{"compound": "Zr2MoCo", "space_group": "P4/mmm", "method": "r2SCAN meta-GGA", "volume [Å³/atom]": 18}
{"compound": "Br6CuMoRb", "space_group": "C2, monoclinic", "method": "r2SCAN+U+rVV10", "volume [Å³/atom]": 33}
{"compound": "Ta4CrMn", "space_group": "P4/mmm", "method": "r2SCAN meta-GGA", "volume [Å³/atom]": 16}
{"compound": "F6HHgRb", "space_group": "P-1, triclinic", "method": "r2SCAN meta-GGA", "volume [Å³/atom]": 15}